Calculated properties

Ni$_2$CoGaSe$_4$ (#1); r2SCAN, by a search for non-collinear orders; M$_{tot}$ (noncollinear): 0.00 μB per formula unit
TlMnRhSe$_3$ (#160); r2SCAN, by a search for non-collinear orders; M$_{tot}$ (noncollinear): 0.00 μB per formula unit
Na$_3$MnGaO$_3$F$_2$ (#156); r2SCAN+U, by a search for non-collinear orders; M$_{tot}$ (noncollinear): 0.00 μB per formula unit
BaLaFe$_3$O$_7$ (#35); r2SCAN+U, by a search for non-collinear orders; M$_{tot}$ (noncollinear): 0.00 μB per formula unit
CsFe(CO$_3$)$_2$ (#148); r2SCAN, by a search for non-collinear orders; M$_{tot}$ (noncollinear): 0.00 μB per formula unit
NiAs-type MnBi; r2SCAN, by a search for non-collinear orders; M$_{tot}$ (noncollinear): 3.95 μB per formula unit
Rb$_2$PdCr$_9$S$_{16}$ (#2); r2SCAN, by a search for non-collinear orders; M$_{tot}$ (noncollinear): 0.00 μB per formula unit
tetragonal Mn$_2$B; r2SCAN, by a search for non-collinear orders; M$_{tot}$ (noncollinear): 0.00 μB per formula unit